First-principles data

crystal	system	method	remark	thermochemical onset at 0 K [eV]
gas-phase ion-pair formation e⁻ + Ni(OH)(iPr-amd) → Ni(OH)⁻ + iPr-amd⁺ (rearranged) + e⁻	iPr-amd: N,N'-diisopropylacetamidinato	B2GP-PLYP-D3(BJ)//ωB97X-D3(BJ)	not checked against measurements; a ground state's spin is unsure	8.52